DFT results

* HgMg3S4 (space group Cmmm): optB88-vdW (remark: doubtful: the gap is so narrow that the bands may be inverted) hole mass (harmonic mean over directions) 0.485 m_e
* C2SiTi (space group R3m), at 12 GPa: DFT (PBEsol) (remark: without LO-TO splitting) highest zone-center phonon 810 cm⁻¹
* LaRhF6 (space group R-3): rev-vdW-DF2 (remark: doubtful: it relaxed to a cell whose proportions differ from the given one's by over 8%) volume 15.1 Å³ per atom
* yttrium(III) selenide (space group C2/m): PET-OMAD-S (machine-learned potential) volume 27.7 Å³ per atom